DFT results

ordered W₀.₅Mo₀.₅S₂ (space group No. 8), Bi_Mo (site 1 of 2), on 1 of 6 sublattice sites
functional: SCAN+rVV10
calculated HOMO-LUMO gap: 0.000 eV

NiAs-type TiSe (space group P63/mmc), Ga substituting for Ti, 1 in 18
functional: HISS
DOS near EF (about ±0.4 eV): 0.447 states/eV per atom